| Compound | Symmetry | Case | Theory | Density of states within about 0.2 eV of the Fermi level [states/eV per atom] |
|---|---|---|---|---|
| CaIrP(001) | P213, No. 198 | d_slab = 12.3 Å | PBEsol | 0.497 |